DFT results

| Formula | Theory | Remark | hop frequency per pathway along the bottom of the step at 25 °C [s⁻¹] | hop frequency per pathway along the bottom of the step at 100 °C [s⁻¹] | hop frequency per pathway along the bottom of the step at 250 °C [s⁻¹] | hop frequency per pathway along the bottom of the step at 400 °C [s⁻¹] |
|---|---|---|---|---|---|---|
| a single Fe adatom at a B step (with a triangular microfacet) of Pt(111) | transition-state theory on r²SCAN+rVV10 with PBEsol's prefactor | this method missed its lab check on barriers; the slab's magnetism may be an artefact | 98000 | 2.9e+06 | 1.4e+08 | 1.2e+09 |
| isolated Mg adatom at the A step of stepped Au(111) (square microfacet) | transition-state theory on PBEsol with r²SCAN+rVV10's prefactor | the same calculation in r2SCAN+rVV10 missed its lab check on barriers; the adatom is metastable, as it's lower once it enters or rearranges the surface | 360000 | 1e+07 | 4.5e+08 | 3.7e+09 |
| isolated Mg adatom at a close-packed step edge of Rh(100) | transition-state theory on PBEsol | the same calculation in r2SCAN+rVV10 missed its lab check on barriers | 6.5e+06 | 9.8e+07 | 2.1e+09 | 1.2e+10 |
| isolated Al adatom at a close-packed step edge of Ni(100) | transition-state theory on r²SCAN+rVV10 with RPBE's prefactor | this method missed its lab check on barriers | 38000 | 1.6e+06 | 1.2e+08 | 1.3e+09 |